indium gallium zinc oxide [P2/m], Li(Zn)-N(O) associate, an ordered alloy by DFT-HSE06 → metastable (−/0) thermodynamic transition level above the valence band edge 0.98 eV, metastable (−/0) thermodynamic transition level below the conduction band edge 2.01 eV